DFT results

Calculations on trigonal B3AsSe2 (space group P-3m1) with HSE yield a calculated bandgap energy of 0.9 eV.

Calculations on orthorhombic ordered In0.5Ga0.5P (space group Pna2_1) with r²SCAN yield a calculated bandgap energy of 1.6 eV. When In0.5Ga0.5P (alloy, F-43m) is measured, the band gap is 1.92 eV (298 K, totally disordered alloy, near 1:1 Ga:In).

With r²SCAN, we obtain for SrHf2N3 (space group Immm) a calculated bandgap energy of 0.0 eV.

Calculations on 2H-CuAlO2 (space group P6_3/mmc) with HSE yield a calculated bandgap energy of 3.5 eV.